Simulation summary

crystal, case, method, remark, result
polar orthorhombic (Pca21) ZrO2 with Y on 3.12% of the cation sites and Ta on 3.12% of the cation sites, "stress-free, one Zr30YTaO64 SQS, monodomain, 1 = long axis, 3 = polarization direction with fluorite as the nonpolar reference", r2SCAN meta-GGA, not checked against measurements, "piezoelectric constant d33 -2.0 pm/V; piezoelectric constant d31 -4.4 pm/V; piezoelectric constant d32 -2.8 pm/V; piezoelectric constant d15 -3.9 pm/V; piezoelectric constant d24 8.8 pm/V; piezoelectric constant d33,f of a clamped film (along c) -4.06 pm/V"
reaction [FeF(H2O)5]⁺ + F⁻ ⇌ [FeF2(H2O)4] + H2O in aqueous solution, -, PBE0-D3(BJ)/SMD//B3LYP-D4 with no outer waters, the same calculation in ωB97M-V/SMD missed its lab check; the method's mean absolute error on like measurements is 8.8 log units, log10 of the binding constant at 25 °C 12.6
amorphous InGaZnO4 film surface with an areal OH density of 6.9/nm², "bis(ethylcyclopentadienyl)ruthenium adsorbed, simulation cell cross-section 1.16 nm²", transition-state theory on HSE06-D3(BJ)//r2SCAN+rVV10, not checked against measurements; crowded by its periodic images; one patch of a glass that a learned potential made; the slab has a lower form, Arrhenius activation energy of molecular desorption (250 °C) 1.27 eV; log10 of the rate constant of molecular desorption in s⁻¹ (150 °C) 2.8; log10 of the rate constant of molecular desorption in s⁻¹ (250 °C) 5.7; log10 of the rate constant of molecular desorption in s⁻¹ (350 °C) 7.6; log10 of the rate constant of molecular desorption in s⁻¹ (450 °C) 9.0
dissociation of GaCl2(NH3) into GaCl(NH3) and Cl in the gas phase, -, PBE0-D3(BJ)//ωB97X-D3(BJ), not checked against measurements, bond dissociation energy at 0 K 2.62 eV
gaseous Ni(allyl)⁻, "triplet, anion of: (allyl)nickel", ωB97X-D3(BJ), -, shortest Ni-C distance (center to ligand) 2.004 Å; longest Ni-C distance (center to ligand) 2.139 Å
single Cu adatom on the Mo_0.75Sb_0.25 top layer of Mo(110), -, transition-state theory on r2SCAN+rVV10, not checked against measurements; a lower site may have been missed; the added element's arrangement is assumed, rate per path of hopping in the easiest direction (25 °C) 9.6 s⁻¹; rate per path of hopping in the easiest direction (100 °C) 2000 s⁻¹; rate per path of hopping in the easiest direction (250 °C) 840000 s⁻¹; rate per path of hopping in the easiest direction (400 °C) 2.4e+07 s⁻¹
C-type Y2O3, "Vac_O–Vac_O center, charge -1, spin 1/2, about C2 symmetry, nucleus: Y with 5 O at 2.28 to 2.31 Å, 3.96 Å from the atom with the most spin, mean of 2 alike", DD-PBE0 on HSE06 geometries, "hardly checked against measurements for such a metal; the orbital term is left out, and may be large; the isotropic part lacks core polarization", isotropic ⁸⁹Y hyperfine coupling a -39.3 MHz; axial ⁸⁹Y hyperfine coupling b (A∥ = a + 2b) -2.12 MHz
polar Pca2₁ phase of ZrO2 with 9.38 cat.% Mn and compensating vacancies on 4.69% of O sites, "stress-free, single Zr29Mn3O61 special quasirandom structure, collective polarization reversal through the nonpolar tetragonal intermediate", DFT-LDA, "the same calculation in r2SCAN+rVV10 missed its lab check; a more distorted form of the stress-free polar phase is lower; probably an upper bound; an electronic state is unsure; the tetragonal structure is no minimum here, so the path may pass by others; real films switch at far lower fields", intrinsic coercive field from the path's steepest slope (forward) 7.0 MV/cm; intrinsic coercive field from the path's steepest slope (backward) 6.3 MV/cm
transition state of the gas-phase ligand exchange Pt(acac)2 + AlCl3 → Pt(acac)Cl + Al(acac)Cl2, singlet path; acac: acetylacetonate, ωB97X-D3(BJ), -, Al-O distance (forming bond) 1.87 Å; Al-O Mayer bond order (forming bond) 0.64
"capacitor at V = 0 (film: wurtzite Al0.75Y0.25N (0001), both electrodes: TaN (111) with N termination)", "thickness 8 cation layers, zigzag-chain ordering of the minority cation, B1-TaN strained to the film's in-plane lattice, single domain, abrupt interfaces, P pointing from the first layer to the last", r2SCAN+rVV10, not checked against measurements; the electrode is strained by up to 7.8%; an electrode reconstructed, mean cation Bader charge in cation plane 1 2.31 e; mean cation Bader charge in cation plane 2 2.27 e; mean cation Bader charge in cation plane 3 2.27 e; mean cation Bader charge in cation plane 4 2.28 e; mean cation Bader charge in cation plane 5 2.28 e; mean cation Bader charge in cation plane 6 2.28 e
zincblende SiGe, "Pt_Si defect, ordered-alloy cell, N↑ − N↓ equivalent to 1 μB with defect charge +1 and 2 μB with defect charge 0", HISS, the same atoms are lower as another defect; the spin is unsure; such values missed their lab check, "relaxation energy (charge +1, from the geometry of charge 0) 0.13 eV; Huang Rhys factor (charge +1, from the geometry of charge 0) 9.5; effective phonon energy (charge +1, along the +1/0 configuration coordinate) 14 meV; relaxation energy (charge 0, from the geometry of charge +1) 0.13 eV; Huang Rhys factor (charge 0, from the geometry of charge +1) 9.2; effective phonon energy (charge 0, along the +1/0 configuration coordinate) 14 meV"
gaseous MoH4, name: molybdenum tetrahydride, ωB97M-V//ωB97X-D3(BJ), not checked against measurements, vertical ionization energy 9.39 eV; adiabatic ionization energy (the cation is rearranged) 7.93 eV; vertical electron affinity 0.62 eV; adiabatic electron affinity 1.28 eV; anion vertical detachment energy 1.76 eV